DFT results

Crystal, Space group, Functional, Result
C26H38N2, P-1, r2SCAN+rVV10, electron effective mass in a direction tilted 14 degrees from the a axis 1.9 mₑ; conduction-band effective mass at 15° from [110] 3.0 mₑ
C4H10N4O2, P-1, r2SCAN+rVV10, conduction-band effective mass at 18° from [1−10] 0.73 mₑ; conduction-band effective mass at 8° from [110] 1.2 mₑ; conduction-band effective mass normal to the (001) plane 9.2 mₑ